[r2SCAN] Sr₂F₅ (Ibam): ΔEf = -3.61 eV per atom